Computed values

Q: What does PET-OMAD-S (machine-learned potential) give for the P_As defect (next to 1 Ga and 3 In) in ordered In₂.₅Ga₀.₅N₂As (space group #1) (1 in 4)?
A: The ΔE_sub is -0.32 eV.

Task: estimate the r²SCAN+rVV10 result for the N_S defect (site 6 of 8) in ReVMo₂S₈ (space group #8) (1 in 16).
Answer: ΔE_sub 0.90 eV

Task: estimate the r2SCAN result for Zn substituting for Al in Hf3Rh2CuGaAl2 (space group Cm) (1 in 6).
Answer: ΔE_sub 0.54 eV

Task: estimate the PET-OMat-S (machine-learned potential) result for As substituting for Te (next to 4 Hg) in CdHg4Te5 (space group I-4) (1 in 15).
Answer: ΔE_sub 0.84 eV